Simulation summary

With r2SCAN+rVV10, we obtain for ZnTe(100) on an AlN(10-10) substrate a W_sep of 0.84 J/m², a smallest cross-interface atomic separation of 1.98 Å and an interface dipole (ID) of 0.42 eV.

Calculations on MgCu2(110) on a KDyS2(10-14) substrate with r2SCAN+rVV10 (remark: this method failed a lab check: work of separation) yield a W_sep of 1.10 J/m².